First-principles data

With PBEsol, we obtain for LuRu3B2 (P6/mmm) (r2SCAN structure) a product of bulk resistivity and electron mean free path for current along a, with constant mean free path of 13.5 ×10⁻¹⁶ Ω m², a ρλ along the c axis at constant λ of 8.58 ×10⁻¹⁶ Ω m² and a ρλ product (constant mean free path, from the direction-averaged conductivity) of 11.3 ×10⁻¹⁶ Ω m². Calculations on the P_O defect in corundum (Al2O3) (net magnetization 1 μB (q = +4), 0 μB (q = +3)) with HISS (remark: it has rearranged away from the named sites; an unsure charge correction; such values missed their lab check) yield a FWHM at 0 K of the luminescence from electron capture by a centre of charge +4 of 0.71 eV and a PL band width W(0 K) for hole capture by the +3 state of 0.72 eV. Calculations on EtOH adsorbed on bare GaAs(110) (intact molecule, surface coverage 0.74 nm^-2) with r2SCAN+rVV10 yield an E_def(surface) of 0.13 eV, a molecular deformation energy on adsorption of 0.04 eV, an adsorbate-surface interaction energy E_int at the adsorbed geometry of -1.27 eV and an adsorption energy contribution from nonlocal vdW correlation of -0.21 eV. Calculations on Ru (P63/mmc) ((10-10) biaxial tension, equal in-plane strains, zero out-of-plane normal stress) with PBEsol yield an in-plane Cauchy stress (σ_1 + σ_2)/2 under 0.8% biaxial strain of 5.63 GPa, an in-plane Cauchy stress (σ_1 + σ_2)/2 under 2% biaxial strain of 13.3 GPa and an in-plane Cauchy stress (σ_1 + σ_2)/2 under 4% biaxial strain of 24.1 GPa.